compound, method, remark, result
interface of In₀.₄₃₇₅Ga₀.₅₆₂₅As₀.₉₃₇₅Sb₀.₀₆₂₅ with In₀.₃₇₅Al₀.₃₁₂₅Ga₀.₃₁₂₅As on a (001) InP substrate, HSE06 + SOC, -, barrier height for electrons going from In₀.₄₃₇₅Ga₀.₅₆₂₅As₀.₉₃₇₅Sb₀.₀₆₂₅ to In₀.₃₇₅Al₀.₃₁₂₅Ga₀.₃₁₂₅As 0.348 eV; barrier height for holes going from In₀.₄₃₇₅Ga₀.₅₆₂₅As₀.₉₃₇₅Sb₀.₀₆₂₅ to In₀.₃₇₅Al₀.₃₁₂₅Ga₀.₃₁₂₅As 0.240 eV; calculated energy gap of In₀.₄₃₇₅Ga₀.₅₆₂₅As₀.₉₃₇₅Sb₀.₀₆₂₅ 0.539 eV; calculated energy gap of In₀.₃₇₅Al₀.₃₁₂₅Ga₀.₃₁₂₅As 1.127 eV
hexagonal Cd(101̄1) on a cubic CdS(110) substrate, r2SCAN+rVV10 with HSE06 band edges, this method failed a lab check: a barrier's change between two metals on one substrate, Ec − EF at the interface 0.30 eV; EF − Ev at the interface 1.81 eV
NiAl(110) deposited on fluorite-type CeO₂(111), r2SCAN+rVV10 with HSE06 band edges, -, Ec − EF at the interface 0.74 eV
Pnma Co2Si(001) on P213 RuSi(100), r2SCAN+rVV10 with HSE06 band edges, this method failed a lab check: a barrier's change between two metals on one substrate, Ec − EF at the interface 0.43 eV; EF − Ev at the interface 0.27 eV